BaPd4B (001) (Pnma, No. 62), 17.9 Å thick by r2SCAN+SOC (remark: doubtful: it includes the strain energy of another functional's geometry) -> γ$_{surf}$ 1.0 J m⁻²
Pt$_{2}$SSe$_{2}$Te (#4), freestanding sheet, number of layers: 2 by rVV10 (remark: doubtful) -> valence band maximum below the vacuum level 5.8 eV
ClHOTh (#166), neutral V$_{O}$, relative to the pure elements, supercell of 32 atoms by optPBE-vdW -> defect formation enthalpy ΔH$_{f}$ 6.4 eV
SnTi$_{2}$ (#194), (10-10) face, 8.1 Å thick film by r²SCAN (remark: doubtful) -> average DOS within approximately ±0.2 eV of the Fermi level 1.080 states/eV per atom